Calculated properties

AuGa, (10-10) film, about 10 Å thick, with In for the outermost Ga
functional: vdW-DF-cx
work function: 3.98 eV

CaPtZn3, (110) film, about 10 Å thick ({112} on the underlying tetragonal axes)
functional: PBEsol
lattice constant a: 5.701 Å
lattice constant b: 6.235 Å
mean distance to the nearest neighbour: 2.570 Å
height between the outermost atoms: 8.207 Å

Ti3Zr3N in P1, #1
functional: r2SCAN
mean distance from Ti to its nearest neighbour: 2.088 Å

MnBa2O4 in I4/mmm, #139
functional: HSE12s
remark: not the ground state
density of states within about 0.4 eV of the Fermi level: 0.060 states/eV per atom
spin polarisation near the Fermi level: 0.00 %
largest spin moment on one atom: 2.876 μB

Sn2GeSi2 in C2/m, (110) surface, 8.2 Å film, hydrogen-capped
functional: LDA
calculated band gap: 1.47 eV

hexagonal Cu3P, neutral vacancy on the Cu sublattice (site 4 of 4), supercell size: 24 atoms, chemical potential limit: P-rich
functional: PBEsol
formation energy: -0.23 eV

cubic elpasolite InKCs2Cl6, (110) face, thickness t = 15.4 Å
functional: HSE06
surface energy: 0.16 J/m2

TiCdCs2O4 in I-4, #82
functional: r2SCAN
calculated band gap: 3.82 eV

Cr3InMg2S8 in R-3m, #166
functional: TM
remark: not the ground state
largest spin moment on one atom: 2.929 μB

Al5Cu2 in I4/mmm, #139, (110) face, thickness t = 9.9 Å
functional: HSEsol
calculated band gap: 0.00 eV

ordered InSe0.75S0.25 in P2/m, #10, ultrathin sheet, 2-layer slab
functional: LDA
electron effective mass: 0.17 m_e

ordered Sc2CS0.5Se0.5 in P-6m2, #187, Si incorporated on the C sublattice, 1/8 substitution
functional: PBEsol
substitution energy: 1.45 eV

Cu6Y2Ca in P6/mmm, #191, (10-10) face, thickness t = 18.8 Å
functional: r2SCAN
remark: doubtful
density of states within about 0.2 eV of the Fermi level: 0.600 states/eV per atom

Ir2Si in Pnma, #62, (010) face, thickness t = 6.0 Å
functional: PBEsol
surface energy: 2.53 J/m2

Ga6NbTi in P4/mmm, #123, neutral vacancy on the Nb sublattice, 32-atom supercell, elemental reference states
functional: AM05
remark: doubtful: it includes the strain energy of another functional's geometry
formation energy: 1.84 eV

ThCr2Si2-type HoFe2Si2 in I4/mmm
functional: r2SCAN
remark: doubtful: it relaxed to a cell whose proportions differ from the given one's by over 8%
density of states within about 0.2 eV of the Fermi level: 0.365 states/eV per atom
spin polarisation near the Fermi level: -12.30 %
largest spin moment on one atom: 3.988 μB

B2 FeSi, Ga incorporated on the Si sublattice, 1/16 substitution
functional: SG4
substitution energy: 0.76 eV

GeSeTe in P2_1/m, #11, ultrathin sheet, 1L
functional: rVV10
ionization potential: 4.80 eV

InCuBrI3 in P1, #1, Cd incorporated on the In sublattice, 1/5 substitution
functional: LDA
remark: doubtful: it includes the strain energy of another functional's geometry
substitution energy: 0.77 eV

Cr4TaSc in F-43m, #216, Hf incorporated on the Sc sublattice, 1/4 substitution
functional: PET-MAD-S 1.6 (machine-learned potential)
substitution energy: -0.49 eV

CuPtZr4 in P4/mmm, #123, Au incorporated on the Pt sublattice, 1/4 substitution
functional: rVV10
remark: doubtful: it includes the strain energy of another functional's geometry
substitution energy: 0.96 eV

RuMg2H4 in Cmcm, #63, Li incorporated on the Mg sublattice, 1/16 substitution
functional: r2SCAN
lattice constant a: 6.989 Å
lattice constant b: 8.380 Å
lattice constant c: 4.753 Å
mean distance from the doped site to its 8 nearest neighbours: 2.268 Å
change in volume per atom: -0.311 %

ordered Zr0.8Ti0.2N in I4/m, #87
functional: HSE06
remark: doubtful: it includes the strain energy of another functional's geometry
formation energy: -1.80 eV/atom

Ti3N in P6_322, #182
functional: HSE06
remark: doubtful: the average over energy may be far from the value at the Fermi level itself, and can even change the other way
density of states within about 0.4 eV of the Fermi level: 0.334 states/eV per atom

Hf2MgO5 in Cmc2_1, #36, neutral Hf on the Mg site, 32 atoms/cell
functional: HISS
calculated widest gap near the Fermi level: 5.036 eV
calculated gap between filled and empty levels: 1.754 eV

Zr3Te2Se in Cmcm, #63
functional: BEEF-vdW
density of states within about 0.4 eV of the Fermi level: 0.484 states/eV per atom
energy of mixing from ZrTe and ZrSe in the P63/mmc structure: 33.19 meV/atom

RaCuB2O5 in C2, Cr substituting for Cu, 1 in 6
functional: PBEsol
remark: doubtful: the cell isn't fully relaxed
net spin moment of the cell: 7.454 μB
largest spin moment on one atom: 2.520 μB

TaWO4 in Pmn21, (100) surface, 6.9 Å film
functional: r2SCAN
density of states within about 0.2 eV of the Fermi level: 0.156 states/eV per atom

Sn4In2PdSr2 in I4/mmm, #139, (101) face, thickness t = 11.4 Å
functional: r2SCAN+D3(BJ)-ATM
surface energy: 0.64 J/m2

CuZr2Si4 in Cmcm, #63, Hf incorporated on the Zr sublattice (10-fold site), Hf doping level: 25%
functional: r2SCAN
lattice constant a: 3.682 Å
lattice constant b: 32.91 Å
lattice constant c: 3.668 Å
mean distance from the doped site to its 10 nearest neighbours: 2.793 Å
change in volume per atom: -0.784 %

Ga3Fe in P4_2/mnm, #136, Cu incorporated on the Ga sublattice (3-fold site), 1/24 substitution
functional: N12
remark: doubtful: the moment doesn't fit the electron count, so bands are partly filled on this k-mesh
net spin moment of the cell: 1.813 μB
largest spin moment on one atom: 0.880 μB

AgPd3Ca2 in R-3m, #166, Y incorporated on the Ca sublattice, Y doping level: 25%
functional: optPBE-vdW
density of states within about 0.4 eV of the Fermi level: 0.430 states/eV per atom